Computed values

compound	space group	case	functional	remark	result
Pb3SnSeTe3	P4/mmm	+1% biaxial strain in the (001) plane	HSE06	-	computed smallest direct gap 0.242 eV
BiSO	I4/mmm	-	r²SCAN+D4	-	computed smallest direct gap 1.231 eV
ZrTa3Si4Te4	I4mm	-	rVV10	-	density of states within about 0.4 eV of the Fermi level 0.396 states/eV per atom; shear modulus (Hill average) 31.31 GPa; Young's modulus (Hill average) 79.01 GPa; highest zone-centre vibration of the computed cell 398.7 cm⁻¹; energy of mixing from TaSiTe and ZrSiTe in the P4/nmm structure 5.650 meV/atom; Poisson's ratio (Hill average) 0.262
Ir3RhIn4	Im-3m	-	PBEsol	doubtful: the cell and its end members may not have kept one structure	energy of mixing from RhIn and IrIn in the Pm-3m structure -3.049 meV/atom